First-principles data

Task: estimate the HSE06 result for orthorhombic AsO4Sc in Pbcn.
Answer: average volume per atom 10.7 Å³/atom

Q: What does r2SCAN+D3(BJ) give for Mo2ReSSe5 in Cm (-0.8% biaxial strain in the (001) plane) (remark: without LO-TO splitting)?
A: The highest Γ-point phonon frequency is 389 1/cm.

Task: estimate the PBEsol result for Mg2CdZn2O5 in R3m (remark: without LO-TO splitting).
Answer: highest Γ-point phonon frequency 604 1/cm

Task: estimate the PET-OMAD-S (machine-learned potential) result for rhombohedral LiRhSe2 in R-3m.
Answer: bulk modulus 62 GPa